Rb2Ni3S4 (space group #69) by an independent-particle absorption spectrum (r2SCAN+rVV10, shifted to HSE06's gap) → birefringence Δn at 589 nm 0.134, real refractive index (589 nm) 2.64, calculated blueshift of the optical absorption onset from the electronic band gap 0.39 eV
ordered Zr0.5Ti0.5NiH3 (space group #38) by r2SCAN+rVV10 → calculated band gap Eg 0.00 eV